First-principles data

At the LAK on r2SCAN geometries level, a Zn atom (bonded to 4 O; 3.85 Å from the defect) at interstitial H (charge +1; as a hydroxyl; nearest metals In at 2.6 Å, Ga at 2.6 Å, In at 3.0 Å, Ga at 3.0 Å and Zn at 3.5 Å) in amorphous InGaZnO4 of low density (5.53 g/cm³) (remark: such values missed their lab check; a learned potential made the glass; includes a lasting rearrangement of the glass; the sign means little, as η is near 1) shows a quadrupole coupling C_Q of ⁶⁷Zn of -21.4 MHz.